First-principles data

α-Al2O3 in R-3c, C on O's site next to Ge on Al's site, charge 0, C1 symmetry, atom: the defect's C, with 1 Ge and 3 Al as neighbours | DFT (r2SCAN) | Einstein frequency along the stiffest axis (all other atoms fixed): 927 cm^-1 | Einstein-oscillator wavenumber ν̃_E for one atom vibrating along its second-stiffest axis in an otherwise rigid lattice: 762 cm^-1 | Einstein-oscillator wavenumber ν̃_E for one atom vibrating along its axis of smallest force constant in an otherwise rigid lattice: 523 cm^-1
GaN (gallium nitride), boron-for-gallium substitution complexed with a native nitrogen interstitial, charge 0, Cs symmetry, atom: the defect's B, with 4 N as neighbours | DFT (r2SCAN) | Einstein frequency along the stiffest axis (all other atoms fixed): 891 cm^-1 | Einstein-oscillator wavenumber ν̃_E for one atom vibrating along its second-stiffest axis in an otherwise rigid lattice: 636 cm^-1 | Einstein-oscillator wavenumber ν̃_E for one atom vibrating along its axis of smallest force constant in an otherwise rigid lattice: 607 cm^-1
AlN (aluminum nitride), zirconium-for-aluminum substitution complexed with a hydrogen interstitial, charge -1, Cs symmetry, atom: the defect's H, with 2 Al and 1 Zr as neighbours | DFT (r2SCAN) | Einstein frequency along the stiffest axis (all other atoms fixed): 1866 cm^-1 | Einstein-oscillator wavenumber ν̃_E for one atom vibrating along its second-stiffest axis in an otherwise rigid lattice: 1512 cm^-1 | Einstein-oscillator wavenumber ν̃_E for one atom vibrating along its axis of smallest force constant in an otherwise rigid lattice: 1211 cm^-1
4H-SiC in P6_3mc, boron-for-silicon substitution complexed with an oxygen-for-carbon substitution, 4H polytype, charge +1, Cs symmetry, atom: the defect's B, with 3 C as neighbours | DFT (r2SCAN) | Einstein frequency along the stiffest axis (all other atoms fixed): 757 cm^-1 | Einstein-oscillator wavenumber ν̃_E for one atom vibrating along its second-stiffest axis in an otherwise rigid lattice: 750 cm^-1 | Einstein-oscillator wavenumber ν̃_E for one atom vibrating along its axis of smallest force constant in an otherwise rigid lattice: 623 cm^-1
alpha-quartz SiO2 in P3221, Ga on Si's site next to S on O's site, charge +1, C1 symmetry, atom: the defect's S, with 1 O, 1 Si and 1 Ga as neighbours | DFT (r2SCAN) | Einstein frequency along the stiffest axis (all other atoms fixed): 483 cm^-1 | Einstein-oscillator wavenumber ν̃_E for one atom vibrating along its second-stiffest axis in an otherwise rigid lattice: 353 cm^-1 | Einstein-oscillator wavenumber ν̃_E for one atom vibrating along its axis of smallest force constant in an otherwise rigid lattice: 303 cm^-1
HfZrO4 in Pc, C on O's site next to Sc on Hf's site, polar orthorhombic phase, Hf and Zr in alternate (001) planes, charge +2, at a 3-fold site of O, C1 symmetry, atom: the defect's C, with 2 O, 1 Zr, 1 Sc and 1 Hf as neighbours | DFT (r2SCAN) | Einstein frequency along the stiffest axis (all other atoms fixed): 950 cm^-1 | Einstein-oscillator wavenumber ν̃_E for one atom vibrating along its second-stiffest axis in an otherwise rigid lattice: 758 cm^-1 | Einstein-oscillator wavenumber ν̃_E for one atom vibrating along its axis of smallest force constant in an otherwise rigid lattice: 486 cm^-1
HfO2 (hafnium oxide) in Pca2_1, carbon-for-oxygen substitution complexed with a silicon-for-hafnium substitution, charge -2, at a 4-fold site of O, C1 symmetry, atom: the defect's Si, with 3 O and 1 C as neighbours | DFT (r2SCAN) | Einstein frequency along the stiffest axis (all other atoms fixed): 550 cm^-1 | Einstein-oscillator wavenumber ν̃_E for one atom vibrating along its second-stiffest axis in an otherwise rigid lattice: 520 cm^-1 | Einstein-oscillator wavenumber ν̃_E for one atom vibrating along its axis of smallest force constant in an otherwise rigid lattice: 430 cm^-1
bixbyite Sc2O3, fluorine-for-oxygen substitution complexed with a hydrogen interstitial, charge -1, C1 symmetry, atom: the defect's H, with 4 Sc and 6 O as neighbours | DFT (r2SCAN) | Einstein frequency along the stiffest axis (all other atoms fixed): 1394 cm^-1 | Einstein-oscillator wavenumber ν̃_E for one atom vibrating along its second-stiffest axis in an otherwise rigid lattice: 1237 cm^-1 | Einstein-oscillator wavenumber ν̃_E for one atom vibrating along its axis of smallest force constant in an otherwise rigid lattice: 884 cm^-1